At the hybrid DFT (HSE06) level, C replacing O in the TiN(001)/m-HfO2(010)/TiN(001) stack with 3.7 additional O per square nanometre (2.2 Å from the electrode's outer plane at interface 1, at a site bonded to 2 Hf + 1 Ti, 9.4×10¹³ per cm²) (remark: one site in one model) shows a number of electrons donated to the metal gate by the defect, Bader partitioning of -0.49 and a Q_Bader(C) of -1.82 e.